Calculated properties

compound; case; theory; remark; log10 of the equilibrium fractional coverage by the intact molecule, ignoring reactions (250 °C)
a-SiO2 slab with 4.1 surface OH per nm²; "tricarbonyl(1,3-cyclohexadiene)ruthenium adsorbed on a full inhibitor layer of bis(dimethylamino)dimethylsilane (bound by SiMe2(NMe2)2 + H* → SiC4H12N* + C2H7N; 2.1 per nm²), 1.45 nm² cell, gas at 10 Pa"; transition-state theory on HSE06-D3(BJ)//r2SCAN+rVV10; "not checked against measurements; one patch of a glass that a learned potential made; the slab has a lower form; with estimated vibrations"; -7.4